Calculated properties

1. the gas-phase reaction Hf(iBu)(OMe)3 → Hf(OMe)3 + iBu: a collision-limit estimate on PBE0-D3(BJ) (remark: not checked against measurements) log10(k∞,max/s⁻¹) at 200 °C -11.6, log10(k∞,max/s⁻¹) at 300 °C -5.9, log10(k∞,max/s⁻¹) at 400 °C -1.9
2. gas-phase reaction ZrCl3(OAc) → ZrCl3 + OAc: a collision-limit estimate on CCSD(T)//PBE0-D3(BJ) (remark: not checked against measurements; the program warned about an electronic state) log10(k∞,max/s⁻¹) at 200 °C -38.6, log10(k∞,max/s⁻¹) at 300 °C -28.6, log10(k∞,max/s⁻¹) at 400 °C -21.6
3. gas-phase reaction Rh(Me-amd)(C2H4)2 → Rh(Me-amd)(C2H4) + C2H4, Me-amd: N,N'-dimethylacetamidinato: a collision-limit estimate on PBE0-D3(BJ) (remark: not checked against measurements) log10(k∞,max/s⁻¹) at 200 °C 1.1, log10(k∞,max/s⁻¹) at 300 °C 4.2
4. gas-phase reaction Ag(iPr-amd) → Ag + iPr-amd, iPr-amd: N,N'-diisopropylacetamidinato: a collision-limit estimate on CCSD(T)//PBE0-D3(BJ) (remark: not checked against measurements) log10(k∞,max/s⁻¹) at 300 °C -1.7, log10(k∞,max/s⁻¹) at 400 °C 1.1
5. gas-phase reaction Pd(Me-amd)2 → Pd(Me-amd) + Me-amd, Me-amd: N,N'-dimethylacetamidinato: a collision-limit estimate on CCSD(T)//PBE0-D3(BJ) (remark: not checked against measurements; the program warned about an electronic state) log10(k∞,max/s⁻¹) at 200 °C -17.7, log10(k∞,max/s⁻¹) at 300 °C -10.8, log10(k∞,max/s⁻¹) at 400 °C -6.0
6. gas-phase reaction WOCl4(NH3) → WOCl4 + NH3: a collision-limit estimate on ωB97M-V//PBE0-D3(BJ) (remark: not checked against measurements) log10(k∞,max/s⁻¹) at 200 °C 6.8, log10(k∞,max/s⁻¹) at 300 °C 8.6, log10(k∞,max/s⁻¹) at 400 °C 9.8
7. the gas-phase reaction In(CF3)3 → In(CF3)2 + CF3: a collision-limit estimate on ωB97M(2)//PBE0-D3(BJ) (remark: not checked against measurements) log10(k∞,max/s⁻¹) at 200 °C -7.3, log10(k∞,max/s⁻¹) at 300 °C -2.7, log10(k∞,max/s⁻¹) at 400 °C 0.6
8. gas-phase reaction GaCl2(Me-amd) → GaCl2 + Me-amd, Me-amd: N,N'-dimethylacetamidinato: a collision-limit estimate on PBE0-D3(BJ) (remark: not checked against measurements) log10(k∞,max/s⁻¹) at 200 °C -22.9, log10(k∞,max/s⁻¹) at 300 °C -15.4, log10(k∞,max/s⁻¹) at 400 °C -10.1